First-principles data

- Ba2Zn3Ga5 (space group P-4m2): r2SCAN+rVV10 K0 57 GPa
- Pb1 Sb2 Zn1 (space group I-42d): r2SCAN+rVV10 V/N 32.4 A^3/atom
- C3 Mo2 V2 (space group C2/m): DFT (PBEsol) shear elastic modulus 172 GPa, E 424 GPa
- Ag1 Rh2 Zn3 (space group P4/mmm): r2SCAN+rVV10 V/N 13.8 A^3/atom
- PrRu4Sb12 (space group Im-3): r2SCAN meta-GGA crystallographic density Dx 8.19 g/cm^3, formation energy with respect to competing phases -9 meV per atom, electronic DOS g(EF) 0.49 per eV per atom
- Mg3 S1 Se2(010) (space group Cc): r2SCAN+rVV10 ionisation energy 6.41 eV
- Sc2ZrCo (space group Pnma), (110) surface, no spin: DFT (PBEsol) WF 3.71 eV
- Ga4 Mn1(100) (space group Im-3m): r2SCAN meta-GGA surface energy 1.52 J/m²